Cs2Ca2Br3Cl3 in P-6m2, 1 + 1 superlattice by DFT (PBE) (remark: doubtful) -> harmonic average of the effective mass of holes over crystal directions 1.769 mₑ
boron phosphide, sheet, two layers, turned 180°, B over a hollow by HSE06 hybrid DFT -> theoretical direct gap Eg,dir 0.889 eV
lead chloride in P42/mnm by DFT (PBE) -> volumetric mass density 4.453 g/cm3, mean nearest-neighbour distance 2.923 Å, a 6.817 Å, unit-cell edge length c 4.463 Å, average distance from Cl to its 3 nearest neighbors 2.927 Å; vs experiment: PbCl2 (Pnma): density 5.85 g/cm³ (specific gravity)
Ga2SbBi in R3m by PET-MAD-S 1.6 (machine-learned potential) -> volume per atom 30.5 Å³ per atom